Simulation summary

DFT-HSE06 predicts that BaZnAuGa₂ (space group Imm2, orthorhombic) has a calculated bandgap energy of 0.0 eV. evGW0@PBEsol gives K₂Pb₂O₃ (space group I2₁3, cubic) a calculated bandgap energy of 2.6 eV.